Computed values

Task: estimate the r2SCAN+D4 result for a nitrogen-for-oxygen substitution (N_O) (site 1 of 2) in NaBaBO3 [C2/m] (1 in 24) (remark: doubtful).
Answer: calculated maximum gap around the Fermi energy 2.132 eV